Calculated properties

Within r2SCAN+rVV10, In2HfGeTe6 (No. 189) is found to have a net magnetic moment μ of 0.00 μB per atom. Within r2SCAN+rVV10, Sc2ZrO4F2 (Pbca) is found to have a D_calc of 4.71 g/cm³, an energy above the convex hull of competing phases of 45 meV per atom and a cohesive energy of 7.04 eV per atom. NaCaMgAlSi4O12 (No. 5) was studied in DFT-HSE06, where its computed band gap equals 7.14 eV. Within DFT-r2SCAN, BaCr2O4 (Fd-3m) is found to have a maximum magnetic moment on an individual atom of 2.52 μ_B, a J_s of 0.75 T and a magnetic energy difference ΔE = E_other − E_FM (lowest-energy other order) of 7 meV per magnetic atom. LaB3O6 (C2/c) was studied in r2SCAN+rVV10, where its bulk modulus equals 134 GPa. Within DFT-PBEsol, a (001) slab of VFe intermetallic (No. 140) is found to have a surface energy σ of 2.58 J m⁻². Within r2SCAN+rVV10, a (21-30) slab of In13P11S3 (No. 143) (remark: may be polar) is found to have a surface energy σ of 0.80 J m⁻². Ni7Fe10O24 (nickel iron oxide) (No. 12) was studied in DFT-r2SCAN, where its E_f equals -1.46 eV per atom. Within r2SCAN+rVV10, Be3Sb2P4 (No. 166) is found to have a D_calc of 4.13 g/cm³, an energy above the convex hull of competing phases of 371 meV per atom, a cohesive energy of 3.41 eV per atom and a DOS at E_F of 0.34 per eV per atom. A (10-14) slab of Mn5Rh4Pt intermetallic (No. 166) was studied in DFT-r2SCAN, where its vacuum work function equals 4.11 eV. MnNi2Al3 (P-3m1) was studied in DFT-r2SCAN, where its net magnetic moment μ equals 0.00 μB per atom. Ru2IrO7 (ruthenium iridium oxide) (No. 52) was studied in r2SCAN+rVV10, where its maximum magnetic moment on an individual atom equals 0.86 μ_B, its J_s equals 0.00 T, its absolute value of the spin polarization at E_F equals 0.00 % and its magnetic energy difference ΔE = E_other − E_FM (lowest-energy other order) equals -76 meV per magnetic atom.